At the HSE06 level, F-43m BAs(100) on F-43m BeS(100), fit 3 (remark: this method missed its lab check) shows a valence offset (film less substrate) of 3.07 eV and a conduction offset (film less substrate) of 0.75 eV.
At the r2SCAN with HSE06 band edges level, PtZn on AlP(001) (remark: this method failed its lab check) shows an electron barrier of 0.65 eV and a hole barrier of 1.61 eV.